Computed values

Ag single atom + V_S(top) in free-standing 1T-HfS2 monolayer (transition state for permeation through the layer) was studied in r²SCAN+rVV10 (remark: the spin state depends on the k-mesh), where its Hirshfeld moment of Ag equals 0.07 μB and its net spin moment equals 1 μB.
one Ag atom on free-standing graphene with a divacancy whose 4 rim atoms are replaced by N (where it lands) was studied in r²SCAN+rVV10 (remark: the spin state depends on the k-mesh), where its Hirshfeld moment of Ag equals 0.04 μB and its net spin moment equals 0.98 μB.